Calculations on a sheet of rhombohedral Tl2O (thallium(I) oxide) (space group R-3m) (2 layers) with r²SCAN+rVV10 (remark: doubtful) yield a harmonic average of the effective mass of holes over crystal directions of 0.512 m₀. Calculations on monoclinic ZrSi2N4 (space group P21/m) with PBEsol (remark: doubtful) yield a harmonic average of the effective mass of holes over crystal directions of 1.481 m₀. Calculations on a sheet of monoclinic SiS2 (silicon disulfide) (space group P21/c) (1 layer) with LDA yield a harmonic average of the effective mass of holes over crystal directions of 1.362 m₀. Calculations on monoclinic Mg3CdHg2Zn2Te8 (space group C2) with PBEsol+D3(BJ) yield a harmonic average of the effective mass of holes over crystal directions of 0.246 m₀ and a ΔH_mix relative to Cd2HgZnTe4 (I-4) and Mg2HgZnTe4 (I-4) of -0.111 meV atom⁻¹.